{"compound": "LaClF2", "space_group": "Cmcm", "method": "r²SCAN", "electron occupation of the 5d subshell per lanthanum atom": 1.0, "mean energy of the filled lanthanum 5d states measured from the valence band edge [eV]": -3.17, "electron occupation of the 4f subshell per lanthanum atom": 0.2, "mean energy of the filled lanthanum 4f states measured from the valence band edge [eV]": -2.59, "electron occupation of the 3p subshell per chlorine atom": 5.4, "mean energy of the filled chlorine 3p states measured from the valence band edge [eV]": -0.96}